Relaxed structures from a DFT study of Co on Al's site in GaAl3P4 (P-43m)

They can include metastable forms and reference structures, such as a clean host or a free molecule. Learned potentials proposed many of the starting structures, and made any amorphous part.

A periodic cell (Al17CoGa6P24, atomic moments summing to 1.7 μB), relaxed in r2SCAN with forces of up to 0.21 eV/Å left:
48
Lattice="-5.4726 -5.4726 5.4726 -5.4726 5.4726 5.4726 -5.4726 0 -10.9453" pbc="T T T"
P -6.836 -1.343 -9.568
Al -8.182 0.067 -8.219
P -9.538 -1.348 -6.859
P -6.813 1.511 -6.874
P -9.597 4.117 -6.814
Ga -10.948 -5.412 -5.451
Al -8.181 -2.733 -5.499
Ga -10.945 -0.064 -5.451
Ga -5.468 0.062 -5.5
Al -8.24 2.748 -5.444
P -9.61 -3.969 -4.069
P -12.283 -1.499 -4.062
P -6.826 -1.353 -4.134
P -9.593 1.34 -4.093
Co -10.947 -2.736 -2.737
Al -13.66 -0.055 -2.73
Al -8.237 -0.057 -2.744
Al -2.737 -0.002 -2.736
Al -10.947 2.741 -2.736
Al -5.504 2.732 -2.733
P -6.825 -4.094 -1.36
P -9.619 -1.501 -1.403
P -4.095 -1.38 -1.37
P -12.3 1.34 -1.38
P -6.874 1.34 -1.376
P -9.582 4.129 -1.379
Al -8.193 -2.747 0.017
Ga -10.946 -0.062 -0.022
Ga -5.479 -0.01 -0.006
Al -8.221 2.738 -0.013
P -9.576 1.345 1.347
P -9.577 -4.092 1.384
P -6.833 -1.373 1.376
P -12.351 -1.348 1.39
P -4.125 1.378 1.36
P -6.851 4.093 1.37
Al -5.444 -2.736 2.733
Al -8.212 -0.008 2.736
Al -13.708 0.066 2.742
Al -10.937 2.736 2.717
Al -5.485 2.733 2.757
P -6.842 -4.09 4.09
P -9.589 -1.376 4.096
P -6.846 1.341 4.128
Al -8.227 -2.747 5.456
Ga -10.94 -0.009 5.476
Al -8.2 2.737 5.487
P -9.549 1.344 6.85

A periodic cell (Al17CoGa6P24, atomic moments summing to 3.1 μB), relaxed in r2SCAN with forces of up to 0.13 eV/Å left:
48
Lattice="-5.4726 -5.4726 5.4726 -5.4726 5.4726 5.4726 -5.4726 0 -10.9453" pbc="T T T"
Al -8.197 0.013 -8.215
P -6.783 1.396 -6.884
P -9.576 4.103 -6.839
Ga -10.948 -5.467 -5.466
Al -8.231 -2.735 -5.456
Ga -10.94 -0.007 -5.47
Ga -5.471 0.003 -5.482
Al -8.189 2.739 -5.489
P -9.643 -4.072 -4.056
P -12.253 -1.397 -4.062
P -6.844 -1.369 -4.107
P -9.566 1.373 -4.115
Co -10.95 -2.737 -2.734
Al -13.669 -0.013 -2.73
Al -8.224 -0.014 -2.743
Al -2.738 0.007 -2.736
Al -10.947 2.733 -2.737
Al -5.478 2.736 -2.727
P -6.839 -4.101 -1.37
P -9.64 -1.398 -1.411
P -4.103 -1.369 -1.373
P -12.328 1.374 -1.357
P -6.854 1.357 -1.37
P -9.574 4.097 -1.37
Al -8.231 -2.738 -0.02
Ga -10.952 -0.007 -0.005
Ga -5.476 -0.005 -0.001
Al -8.207 2.734 0.003
P -9.581 -4.098 1.371
P -12.322 -1.363 1.379
P -6.856 -1.374 1.359
P -9.575 1.364 1.365
P -4.109 1.371 1.37
P -6.844 4.106 1.373
Al -5.47 -2.737 2.727
Al -13.696 0.015 2.742
Al -8.21 -0.001 2.736
Al -10.944 2.735 2.73
Al -5.477 2.736 2.743
P -6.841 -4.097 4.102
P -9.565 -1.374 4.113
P -4.098 -1.365 4.096
P -6.845 1.364 4.109
Al -8.191 -2.738 5.493
Ga -10.944 -0.005 5.471
Al -8.214 2.734 5.471
P -9.568 1.357 6.843
P -6.844 4.099 6.842

A periodic cell (Al17CoGa6P24, charge +2, atomic moments summing to 1.6 μB), relaxed in r2SCAN with forces of up to 0.24 eV/Å left:
48
Lattice="-5.4726 -5.4726 5.4726 -5.4726 5.4726 5.4726 -5.4726 0 -10.9453" pbc="T T T"
P -6.851 -1.359 -9.554
P -6.819 1.534 -6.903
P -9.568 -1.35 -6.839
Al -8.166 -2.699 -5.492
Ga -5.415 0.038 -5.52
Al -8.253 2.778 -5.453
Ga -10.92 -0.045 -5.424
P -6.806 -1.328 -4.149
P -9.578 1.369 -4.1
P -9.598 -3.947 -4.036
P -12.252 -1.477 -3.964
Al -8.204 -0.018 -2.784
Co -10.948 -2.792 -2.743
Al -13.695 -0.013 -2.691
Al -2.733 -0.006 -2.735
Al -10.947 2.736 -2.736
Al -5.484 2.726 -2.72
P -9.657 -1.486 -1.5
P -4.092 -1.377 -1.375
P -6.859 1.339 -1.373
P -12.316 1.37 -1.371
P -9.566 4.112 -1.393
Al -8.198 -2.767 -0.034
Ga -10.973 -0.046 -0.048
Ga -5.477 -0.022 -0.006
Ga -0.055 0.038 0.041
Al -8.209 2.725 -0.011
P -6.857 -1.38 1.345
P -9.566 1.321 1.326
P -9.573 -4.073 1.362
P -12.321 -1.352 1.372
P -4.138 1.378 1.39
P -6.851 4.096 1.375
Al -5.464 -2.737 2.721
Al -8.213 -0.028 2.737
Al -2.747 0.021 2.716
Al -10.913 2.733 2.693
Al -13.668 0.019 2.752
Al -5.51 2.729 2.779
P -6.845 -4.067 4.113
P -9.566 -1.383 4.126
P -6.857 1.319 4.148
P -12.281 1.381 4.083
P -4.145 4.142 4.145
Al -8.224 -2.765 5.508
Ga -10.943 -0.02 5.474
Al -8.213 2.725 5.486
P -9.566 1.345 6.847

A periodic cell (Al17CoGa6P24, charge +2, atomic moments summing to 3 μB), relaxed in r2SCAN with forces of up to 0.14 eV/Å left:
48
Lattice="-5.4726 -5.4726 5.4726 -5.4726 5.4726 5.4726 -5.4726 0 -10.9453" pbc="T T T"
P -6.836 -1.355 -9.563
P -9.538 -1.348 -6.858
P -6.782 1.52 -6.881
Al -8.168 -2.717 -5.511
Ga -10.92 -0.047 -5.467
Ga -5.418 0.022 -5.475
Al -8.252 2.765 -5.434
P -9.641 -3.958 -4.054
P -12.268 -1.485 -4.051
P -6.819 -1.355 -4.131
P -9.586 1.338 -4.096
Al -8.215 -0.046 -2.759
Co -10.947 -2.74 -2.737
Al -13.685 -0.042 -2.718
Al -2.733 -0.005 -2.736
Al -10.946 2.732 -2.738
Al -5.508 2.732 -2.718
P -6.821 -4.081 -1.37
P -9.638 -1.485 -1.406
P -4.09 -1.371 -1.37
P -12.31 1.341 -1.378
P -6.87 1.334 -1.37
P -9.58 4.116 -1.385
Al -8.176 -2.751 0.02
Ga -10.973 -0.045 -0.006
Ga -5.477 -0.015 -0.006
Ga -0.049 0.024 -0.006
Al -8.212 2.731 -0.008
P -9.566 1.338 1.341
P -9.581 -4.07 1.382
P -6.832 -1.367 1.37
P -12.352 -1.347 1.393
P -4.122 1.388 1.372
P -6.853 4.101 1.369
Al -5.439 -2.734 2.716
Al -8.214 -0.021 2.737
Al -2.721 0.046 2.701
Al -10.915 2.729 2.717
Al -13.694 0.048 2.769
Al -5.508 2.724 2.756
P -6.838 -4.064 4.091
P -9.591 -1.373 4.101
P -6.858 1.334 4.133
P -4.134 4.116 4.129
Al -8.245 -2.75 5.452
Ga -10.944 -0.013 5.472
Al -8.209 2.73 5.482
P -9.555 1.339 6.843

A periodic cell (Al17CoGa6P24, charge -2, atomic moments summing to 1.8 μB), relaxed in r2SCAN:
48
Lattice="-5.4726 -5.4726 5.4726 -5.4726 5.4726 5.4726 -5.4726 0 -10.9453" pbc="T T T"
Al -8.191 0.021 -8.154
P -9.579 -1.381 -6.835
P -6.842 1.415 -6.849
Al -8.215 -2.77 -5.463
Ga -5.546 0.016 -5.494
Al -8.206 2.702 -5.481
Ga -10.982 -0.047 -5.426
P -9.575 -4.063 -4.099
P -6.855 -1.382 -4.082
P -9.588 1.367 -4.091
P -4.107 1.363 -4.126
P -12.245 -1.43 -4.03
Al -13.633 -0.035 -2.773
Co -10.945 -2.832 -2.741
Al -5.485 -2.738 -2.725
Al -8.261 -0.036 -2.699
Al -2.738 0.023 -2.737
Al -10.946 2.738 -2.738
P -6.865 -4.107 -1.368
P -9.649 -1.433 -1.441
P -4.106 -1.355 -1.362
P -12.304 1.369 -1.383
P -6.848 1.38 -1.38
P -9.58 4.125 -1.368
Ga -10.91 -0.045 -0.05
Al -8.257 -2.685 -0.043
Ga -16.349 0.013 0.019
Ga -5.485 0.02 0.01
Al -8.22 2.747 -0.006
P -12.312 -1.379 1.362
P -6.854 -1.366 1.373
P -1.371 -1.347 1.37
P -9.588 1.38 1.369
P -4.083 1.367 1.367
P -6.841 4.118 1.363
Al -10.94 -2.736 2.719
Al -13.703 0.018 2.683
Al -8.211 0.027 2.738
Al -5.463 2.734 2.727
Al -5.484 -2.735 2.754
P -6.843 -4.111 4.127
P -9.568 -1.368 4.1
P -6.833 1.38 4.105
Al -8.164 -2.684 5.516
Ga -10.936 0.02 5.462
Al -8.202 2.745 5.481
P -9.575 1.38 6.856
P -9.565 -1.382 9.554

A periodic cell (Al17CoGa6P24, charge -4), relaxed in r2SCAN:
48
Lattice="-5.4726 -5.4726 5.4726 -5.4726 5.4726 5.4726 -5.4726 0 -10.9453" pbc="T T T"
P -6.835 -1.358 -9.573
Al -8.143 0.043 -8.131
P -6.726 1.487 -6.962
P -9.561 -1.379 -6.833
Ga -5.589 0.04 -5.527
Al -8.146 2.653 -5.535
Al -8.272 -2.818 -5.413
Ga -11.003 -0.081 -5.403
P -6.881 -1.394 -4.086
P -9.572 1.353 -4.11
P -4.12 1.368 -4.114
P -9.691 -3.99 -3.993
P -12.192 -1.504 -3.99
Al -13.593 -0.07 -2.791
Co -10.944 -2.75 -2.739
Al -5.504 -2.735 -2.738
Al -8.297 -0.071 -2.684
Al -2.74 0.033 -2.735
Al -10.946 2.708 -2.737
P -9.697 -1.5 -1.485
P -6.871 -4.099 -1.374
P -15.009 -1.394 -1.389
P -4.118 -1.353 -1.371
P -12.316 1.353 -1.363
P -6.86 1.377 -1.374
P -9.586 4.116 -1.37
Al -8.292 -2.681 -0.062
Ga -10.887 -0.079 -0.07
Ga -16.306 0.034 0.049
Ga -5.48 0.031 0.017
Al -8.224 2.759 -0.004
P -12.332 -1.378 1.36
P -6.858 -1.364 1.375
P -9.587 1.39 1.375
P -4.08 1.372 1.378
P -6.835 4.12 1.374
Al -10.956 -2.722 2.721
Al -13.75 0.044 2.659
Al -8.212 0.039 2.74
Al -5.449 2.74 2.742
Al -5.466 -2.722 2.752
P -6.829 -4.105 4.113
P -9.566 -1.365 4.104
P -6.834 1.39 4.101
Al -8.129 -2.684 5.533
Ga -10.946 0.03 5.457
Al -8.199 2.76 5.477
P -9.562 1.375 6.847

A periodic cell (Al17CoGa6P24, charge -3, atomic moments summing to 1.5 μB), relaxed in r2SCAN with forces of up to 0.13 eV/Å left:
48
Lattice="-5.4726 -5.4726 5.4726 -5.4726 5.4726 5.4726 -5.4726 0 -10.9453" pbc="T T T"
P -6.837 -1.353 -9.567
Al -8.163 0.032 -8.138
P -6.761 1.425 -6.891
P -9.561 -1.377 -6.82
Ga -5.545 0.005 -5.498
Al -8.167 2.672 -5.512
Al -8.247 -2.799 -5.425
P -12.287 -1.399 -4.081
P -6.87 -1.394 -4.084
P -9.573 1.351 -4.099
P -4.107 1.36 -4.119
P -9.633 -4.039 -4.023
Co -11.016 -2.719 -2.774
Al -13.641 -0.032 -2.771
Al -5.489 -2.739 -2.731
Al -8.268 -0.063 -2.693
Al -2.733 0.026 -2.736
Al -10.947 2.716 -2.736
P -6.861 -4.108 -1.376
P -9.641 -1.47 -1.437
P -15.021 -1.38 -1.373
P -4.104 -1.36 -1.367
P -12.31 1.348 -1.365
P -6.85 1.374 -1.377
P -9.581 4.109 -1.371
Ga -10.9 -0.075 -0.054
Al -8.249 -2.697 -0.036
Ga -16.337 0.024 0.046
Ga -5.474 0.029 0.014
Al -8.22 2.742 -0.003
P -12.325 -1.384 1.354
P -6.843 -1.364 1.381
P -9.591 1.375 1.367
P -4.078 1.376 1.383
P -6.838 4.115 1.364
Al -10.949 -2.737 2.715
Al -13.722 0.017 2.679
Al -8.209 0.032 2.734
Al -5.459 2.748 2.734
Al -5.472 -2.726 2.758
P -6.833 -4.106 4.125
P -9.579 -1.367 4.087
P -6.833 1.397 4.09
Al -8.177 -2.696 5.499
Ga -10.941 0.027 5.459
Ga -5.505 -0.038 5.506
Al -8.196 2.749 5.478
P -9.575 1.389 6.85

A periodic cell (Al17CoGa6P24, charge -1, atomic moments summing to 2.5 μB), relaxed in r2SCAN with forces of up to 0.17 eV/Å left:
48
Lattice="-5.4726 -5.4726 5.4726 -5.4726 5.4726 5.4726 -5.4726 0 -10.9453" pbc="T T T"
Al -8.189 0.017 -8.189
P -6.806 1.412 -6.884
P -9.573 -1.365 -6.842
Ga -10.916 -5.455 -5.451
Al -8.231 -2.755 -5.457
Ga -5.504 0.017 -5.496
Al -8.189 2.717 -5.488
Ga -10.964 -0.026 -5.448
P -9.616 -4.059 -4.06
P -12.275 -1.414 -4.06
P -6.853 -1.366 -4.105
P -9.575 1.367 -4.106
P -4.107 1.368 -4.108
Al -13.658 -0.019 -2.752
Co -10.948 -2.738 -2.736
Al -5.484 -2.735 -2.745
Al -8.236 -0.019 -2.721
Al -2.738 0.01 -2.736
Al -10.948 2.731 -2.736
Al -5.479 2.736 -2.741
P -6.846 -4.105 -1.369
P -15.039 -1.366 -1.366
P -9.619 -1.416 -1.412
P -4.104 -1.373 -1.374
P -12.319 1.366 -1.366
P -6.848 1.366 -1.368
P -9.579 4.105 -1.37
Al -8.233 -2.721 -0.021
Ga -10.929 -0.026 -0.026
Ga -5.473 -0.001 0.002
Al -8.215 2.739 -0.001
P -12.32 -1.364 1.369
P -6.847 -1.373 1.368
P -1.369 -1.366 1.369
P -9.579 1.367 1.368
P -4.102 1.368 1.371
P -6.844 4.101 1.375
Al -5.469 -2.736 2.741
Al -13.705 0.018 2.717
Al -8.211 0.002 2.736
Al -5.464 2.738 2.745
P -6.841 -4.103 4.109
P -9.573 -1.375 4.104
P -6.842 1.367 4.104
Al -8.188 -2.721 5.495
Ga -10.947 -0.002 5.469
Al -8.205 2.738 5.474
P -9.573 1.367 6.84

A periodic cell (Al17CoGa6P24, charge +1, atomic moments summing to 0.9 μB), relaxed in r2SCAN with forces of up to 0.18 eV/Å left:
48
Lattice="-5.4726 -5.4726 5.4726 -5.4726 5.4726 5.4726 -5.4726 0 -10.9453" pbc="T T T"
P -6.85 -1.345 -9.556
P -6.824 1.513 -6.913
P -9.566 -1.359 -6.84
P -9.61 4.136 -6.791
Al -8.179 -2.706 -5.483
Ga -5.428 0.064 -5.519
Al -8.234 2.771 -5.453
Ga -10.98 -5.41 -5.423
Ga -10.92 -0.044 -5.425
P -6.806 -1.334 -4.149
P -9.58 1.371 -4.095
P -9.582 -3.972 -4.017
P -12.254 -1.469 -3.955
Al -8.203 -0.017 -2.782
Co -10.944 -2.778 -2.741
Al -13.693 -0.008 -2.683
Al -2.732 0.005 -2.731
Al -5.475 2.734 -2.717
Al -10.946 2.753 -2.731
P -9.649 -1.484 -1.501
P -4.095 -1.373 -1.374
P -6.862 1.345 -1.378
P -12.309 1.371 -1.365
P -9.563 4.123 -1.381
Al -8.203 -2.771 -0.03
Ga -10.967 -0.046 -0.041
Ga -5.481 -0.012 -0.006
Al -8.204 2.735 -0.005
P -6.861 -1.379 1.348
P -9.566 1.33 1.332
P -9.569 -4.082 1.374
P -12.32 -1.36 1.379
P -4.141 1.372 1.382
P -6.846 4.096 1.384
Al -5.468 -2.737 2.725
Al -8.208 -0.015 2.739
Al -2.744 0.039 2.726
Al -10.92 2.738 2.7
Al -13.662 0.032 2.757
Al -5.495 2.735 2.781
P -6.846 -4.076 4.115
P -9.557 -1.378 4.132
P -12.273 1.375 4.098
P -6.85 1.328 4.151
Al -8.215 -2.765 5.514
Ga -10.937 -0.012 5.487
Al -8.21 2.738 5.486
P -9.557 1.351 6.854

A periodic cell (Al17CoGa6P24, charge +1, atomic moments summing to 2.4 μB), relaxed in r2SCAN with forces of up to 0.19 eV/Å left:
48
Lattice="-5.4726 -5.4726 5.4726 -5.4726 5.4726 5.4726 -5.4726 0 -10.9453" pbc="T T T"
P -6.84 -1.351 -9.566
P -9.537 -1.341 -6.856
P -6.788 1.518 -6.853
Al -8.166 -2.714 -5.506
Ga -10.932 -0.042 -5.464
Ga -5.438 0.041 -5.488
Al -8.253 2.767 -5.439
P -9.636 -3.961 -4.091
P -12.265 -1.5 -4.079
P -6.82 -1.354 -4.13
P -9.588 1.343 -4.094
Al -8.233 -0.055 -2.758
Co -10.945 -2.738 -2.736
Al -13.664 -0.052 -2.717
Al -2.736 -0.007 -2.737
Al -10.948 2.739 -2.737
Al -5.513 2.731 -2.726
P -6.822 -4.088 -1.37
P -9.639 -1.5 -1.381
P -4.094 -1.377 -1.369
P -12.305 1.345 -1.379
P -6.876 1.326 -1.372
P -9.578 4.12 -1.383
Al -8.177 -2.757 0.026
Ga -10.96 -0.037 -0.005
Ga -5.475 -0.016 -0.002
Al -8.213 2.734 -0.013
P -9.566 1.343 1.346
P -9.58 -4.081 1.386
P -6.83 -1.375 1.377
P -12.353 -1.341 1.39
P -4.127 1.381 1.369
P -6.851 4.096 1.369
Al -5.435 -2.737 2.727
Al -8.212 -0.015 2.737
Al -2.71 0.062 2.71
Al -10.923 2.735 2.716
Al -13.706 0.062 2.756
Al -5.498 2.73 2.756
P -6.841 -4.079 4.087
P -9.592 -1.377 4.097
P -6.855 1.339 4.13
P -4.131 4.115 4.126
Al -8.243 -2.757 5.449
Ga -5.503 -5.433 5.479
Ga -10.944 -0.013 5.472
Al -8.209 2.732 5.486
P -9.548 1.33 6.847

A periodic cell (Al17CoGa6P24, charge +1, atomic moments summing to 3.7 μB), relaxed in r2SCAN with forces of up to 0.16 eV/Å left:
48
Lattice="-5.4726 -5.4726 5.4726 -5.4726 5.4726 5.4726 -5.4726 0 -10.9453" pbc="T T T"
P -6.784 1.422 -6.886
P -9.581 4.109 -6.834
Al -8.216 -2.718 -5.473
Ga -10.925 -0.006 -5.472
Ga -5.444 -0.008 -5.472
Al -8.204 2.756 -5.473
P -9.643 -4.045 -4.054
P -12.263 -1.41 -4.057
P -6.842 -1.363 -4.112
P -9.567 1.37 -4.111
Co -10.949 -2.742 -2.734
Al -13.682 -0.005 -2.724
Al -8.212 -0.005 -2.749
Al -2.737 0 -2.736
Al -10.946 2.732 -2.737
Al -5.481 2.734 -2.72
P -6.834 -4.098 -1.375
P -9.63 -1.409 -1.413
P -4.101 -1.37 -1.375
P -12.327 1.372 -1.361
P -6.852 1.355 -1.364
P -9.574 4.094 -1.373
Al -8.21 -2.748 -0.01
Ga -10.966 -0.006 -0.003
Ga -5.475 -0.011 -0.004
Ga -0.028 -0.007 -0.004
Al -8.204 2.731 0.007
P -9.583 -4.089 1.372
P -12.323 -1.359 1.382
P -6.849 -1.37 1.36
P -9.572 1.355 1.358
P -4.113 1.373 1.377
P -6.846 4.105 1.375
Al -5.466 -2.738 2.72
Al -8.211 -0.008 2.736
Al -2.729 0.009 2.717
Al -10.937 2.734 2.724
Al -5.486 2.732 2.748
Al -13.691 0.011 2.755
P -6.838 -4.088 4.101
P -9.57 -1.371 4.112
P -4.097 -1.361 4.093
P -6.85 1.353 4.115
Al -8.211 -2.748 5.483
Ga -10.947 -0.009 5.472
Al -8.216 2.731 5.468
P -9.569 1.355 6.837
P -6.845 4.096 6.845

A periodic cell (Al35CoGa12P48, atomic moments summing to 1.8 μB), relaxed in r2SCAN:
96
Lattice="5.4726 10.9453 5.4726 5.4726 5.4726 -10.9453 -5.4726 10.9453 -5.4726" pbc="T T T"
P 1.346 17.88 -15.008
Al 2.733 10.952 -13.682
Al 0.002 13.7 -13.681
Al 2.719 16.457 -13.685
Al 2.702 21.831 -13.682
P 4.103 12.309 -12.307
P 1.368 15.069 -12.316
P 4.077 23.238 -12.318
Al 2.734 8.223 -10.952
Ga 0 16.465 -10.965
Ga 5.477 5.527 -10.925
Ga 5.463 10.908 -10.928
Ga 0 10.956 -10.95
Al 2.732 13.684 -10.95
Ga 5.475 16.415 -10.941
Al 2.744 19.145 -10.934
Ga 5.472 21.896 -10.942
P 1.382 12.306 -9.573
P 6.838 12.294 -9.57
P 4.106 15.042 -9.577
P -1.367 15.068 -9.591
P 1.378 17.785 -9.56
P 4.108 20.525 -9.574
P 4.142 9.484 -9.535
Al 2.769 5.531 -8.217
Al -0.005 8.215 -8.211
Co 5.475 8.201 -8.216
Al 2.756 10.904 -8.221
Al 0.005 13.687 -8.219
Al 5.472 13.666 -8.209
Al 2.743 16.406 -8.203
Al 8.205 16.414 -8.21
Al 0.005 19.153 -8.201
Al 5.473 19.153 -8.209
Al 2.741 21.892 -8.209
P 4.148 6.953 -6.865
P 6.794 9.461 -6.865
P -1.373 12.319 -6.854
P 1.36 9.582 -6.843
P 4.103 12.297 -6.849
P 1.373 15.043 -6.837
P 6.839 15.045 -6.843
P 4.098 17.791 -6.843
P 1.372 20.527 -6.84
P 6.836 20.529 -6.849
P 4.1 23.276 -6.847
Al 2.737 2.751 -5.478
Ga -0.002 5.481 -5.477
Al -2.739 8.223 -5.472
Al 2.728 8.224 -5.469
Ga 5.472 10.902 -5.494
Ga -0.003 10.951 -5.475
Al -2.735 13.685 -5.48
Al 2.741 13.667 -5.474
Al 8.211 13.686 -5.471
Ga 0.001 16.417 -5.469
Ga 5.473 16.421 -5.476
Al 2.736 19.158 -5.469
P 1.367 6.847 -4.103
P -1.381 9.595 -4.102
P 4.104 9.575 -4.091
P 1.373 12.311 -4.099
P 6.846 12.303 -4.116
P -1.363 15.042 -4.105
P 4.107 15.049 -4.109
P 9.582 15.072 -4.105
P 1.37 17.791 -4.098
P 6.838 17.8 -4.111
P 4.102 20.53 -4.108
Al 2.736 5.475 -2.739
Al -0.006 8.216 -2.732
Al 2.739 10.943 -2.729
Al 0.007 13.68 -2.732
Al 5.485 13.688 -2.746
Al 2.737 16.415 -2.736
Al -0.014 19.15 -2.73
Al 2.731 21.892 -2.741
P 1.368 4.105 -1.376
P 4.102 6.84 -1.369
P 1.371 9.573 -1.361
P -1.362 12.316 -1.365
P 4.108 12.326 -1.372
P 1.369 15.054 -1.366
P 6.864 15.081 -1.383
P 4.095 17.795 -1.374
P 1.356 20.539 -1.358
Al 2.733 8.195 0.007
Ga 5.472 10.948 -0.001
Al 2.739 13.687 0.001
P 4.1 9.576 1.369
P 1.373 12.317 1.369
P 6.842 12.323 1.365
P 4.102 15.06 1.365
P 1.369 17.802 1.369
Al 5.47 13.687 2.729
P 4.095 12.324 4.093

A periodic cell (Al35CoGa12P48, charge +2), relaxed in r2SCAN:
96
Lattice="5.4726 10.9453 5.4726 5.4726 5.4726 -10.9453 -5.4726 10.9453 -5.4726" pbc="T T T"
P 1.262 17.895 -14.967
Al 2.718 16.445 -13.645
P 4.116 12.3 -12.294
P 1.372 15.039 -12.312
P 4.077 23.24 -12.315
Ga 0.04 16.437 -10.955
Al 2.725 19.133 -10.959
Al 2.756 8.188 -10.922
Ga 0.004 10.944 -10.933
Al 2.752 13.683 -10.928
P 1.395 12.295 -9.561
P -1.365 15.068 -9.598
P 4.108 15.065 -9.575
P 1.368 17.798 -9.569
P 4.09 20.521 -9.593
P 6.838 23.251 -9.568
P 4.244 9.473 -9.451
Al -0.014 8.221 -8.206
Co 5.482 8.188 -8.196
Al 2.755 10.937 -8.16
Al -2.752 10.959 -8.207
Al 0.008 13.697 -8.204
Al 5.476 13.707 -8.206
Al 2.747 16.427 -8.2
Al 5.479 19.163 -8.203
Al 2.736 21.882 -8.212
Al 5.472 24.618 -8.209
P 6.72 9.487 -6.951
P 4.194 6.946 -6.93
P 1.351 9.59 -6.835
P -1.393 12.331 -6.83
P 4.105 12.339 -6.84
P 1.368 15.064 -6.84
P 6.84 15.07 -6.84
P 4.102 17.806 -6.84
P 1.369 20.529 -6.835
P 6.866 20.529 -6.815
P 4.11 23.252 -6.846
Ga 0.001 5.489 -5.485
Al -2.751 8.214 -5.459
Al 2.743 8.26 -5.482
Ga -0.013 10.975 -5.457
Ga 5.429 10.95 -5.478
Al -2.745 13.732 -5.466
Al 2.73 13.706 -5.462
Al 8.193 13.68 -5.489
Ga 0.007 16.445 -5.473
Ga 5.462 16.429 -5.478
Ga 10.896 16.432 -5.471
Al 2.735 19.167 -5.464
Al 2.746 24.63 -5.488
P 1.382 6.859 -4.125
P -1.393 9.603 -4.099
P 4.105 9.584 -4.092
P 1.372 12.328 -4.102
P 6.845 12.298 -4.123
P 9.573 15.042 -4.105
P -1.357 15.057 -4.106
P 4.105 15.066 -4.1
P 1.367 17.806 -4.091
P 6.833 17.804 -4.1
P 4.095 20.537 -4.093
Al 2.752 5.499 -2.751
Al 5.481 13.694 -2.753
Al 8.217 16.439 -2.776
Al -2.726 5.469 -2.731
Al 0.004 8.231 -2.733
Al 5.479 8.221 -2.724
Al 2.739 10.972 -2.728
Al 0.01 13.694 -2.732
Al 2.733 16.432 -2.73
Al -0.021 19.161 -2.73
P 1.373 4.117 -1.385
P 4.102 6.857 -1.369
P 1.371 9.592 -1.372
P -1.364 12.327 -1.374
P 4.115 12.338 -1.371
P 1.375 15.056 -1.37
P 6.865 15.074 -1.379
P 4.095 17.807 -1.365
P 1.356 20.542 -1.346
Ga 0.057 5.481 0.009
Al 2.746 8.234 -0.007
Ga 0.009 10.956 0.007
Ga 5.475 10.958 -0.005
Al 2.742 13.694 -0.001
Ga -0.002 16.413 -0.005
P 1.375 6.867 1.375
P 4.106 9.592 1.37
P 1.371 12.331 1.369
P 6.845 12.331 1.361
P 4.114 15.064 1.359
Al 2.722 5.464 2.698
Al 2.728 10.953 2.727
Al 5.474 13.693 2.719
P 4.103 12.333 4.093

A periodic cell (Al35CoGa12P48, charge -2, atomic moments summing to 1.8 μB), relaxed in r2SCAN:
96
Lattice="5.4726 10.9453 5.4726 5.4726 5.4726 -10.9453 -5.4726 10.9453 -5.4726" pbc="T T T"
Al 2.737 10.944 -13.671
Al 0.002 13.702 -13.681
P 4.096 12.315 -12.307
P 1.365 15.067 -12.313
P 4.085 17.787 -12.319
P 4.085 23.254 -12.324
Al 2.72 13.683 -10.956
Ga 5.461 16.424 -10.953
Ga -0.057 16.461 -10.986
Al 2.685 19.199 -10.997
Al 2.783 8.25 -10.895
Ga 0.011 10.948 -10.944
Ga 5.418 10.89 -10.898
Al -2.73 13.681 -10.942
Ga 5.463 21.895 -10.946
P 1.381 12.312 -9.57
P 6.836 12.298 -9.574
P -1.369 15.047 -9.573
P 4.101 15.044 -9.581
P 1.367 17.789 -9.594
P 6.841 17.781 -9.568
P 4.096 20.516 -9.583
P 6.839 23.258 -9.569
P 4.171 9.5 -9.492
Al 2.77 5.503 -8.161
Co 5.496 8.106 -8.246
Al 0.02 8.2 -8.21
Al -2.728 10.936 -8.207
Al 2.776 10.892 -8.246
Al 8.156 10.886 -8.169
Al 0.003 13.672 -8.225
Al 5.47 13.664 -8.21
Al 2.722 16.419 -8.228
Al 8.22 16.418 -8.194
Al 5.472 19.163 -8.209
Al 2.737 21.893 -8.218
P 4.12 6.911 -6.877
P 6.753 9.492 -6.924
P -1.358 12.315 -6.857
P 4.101 17.78 -6.853
P 1.373 9.57 -6.842
P 4.101 12.3 -6.848
P 1.37 15.044 -6.849
P 6.841 15.044 -6.842
P 9.574 17.785 -6.827
P 1.366 20.52 -6.847
P 6.847 20.514 -6.837
P 4.108 23.26 -6.848
Ga 0.009 5.474 -5.461
Al -2.734 8.205 -5.47
Al 2.752 8.172 -5.493
Ga 0.001 10.934 -5.483
Ga 5.52 10.893 -5.519
Al -2.748 13.646 -5.459
Al 2.741 13.663 -5.486
Al 8.221 13.688 -5.457
Ga -0.008 16.405 -5.472
Ga 5.482 16.422 -5.465
Al 2.74 19.15 -5.48
Ga -5.425 10.97 -5.446
P 1.369 6.839 -4.081
P -1.359 9.561 -4.103
P 4.1 9.571 -4.115
P -4.088 12.331 -4.1
P 1.368 12.313 -4.1
P 6.841 12.317 -4.105
P -1.376 15.045 -4.105
P 4.101 15.04 -4.107
P 9.578 15.066 -4.101
P 1.37 17.786 -4.109
P 6.859 17.781 -4.101
P 4.108 20.513 -4.107
Al 5.469 8.203 -2.756
Al -2.755 10.959 -2.774
Al 0 2.728 -2.716
Al 2.724 5.451 -2.726
Al -0.01 8.19 -2.728
Al 2.738 10.926 -2.747
Al -0.017 13.674 -2.738
Al 5.483 13.677 -2.736
Al 2.737 16.411 -2.739
Al -0.004 19.142 -2.731
P 1.366 4.095 -1.356
P 4.101 6.841 -1.374
P 1.364 9.57 -1.367
P 4.093 12.316 -1.377
P 1.366 15.045 -1.372
P 6.838 15.044 -1.364
P 4.102 17.784 -1.373
P 1.373 20.507 -1.381
Al 2.721 8.189 0.007
Ga 5.469 10.944 -0.001
Al 2.732 13.678 0.006
P 4.1 9.568 1.366
P 6.844 12.312 1.37
P 4.104 15.043 1.373
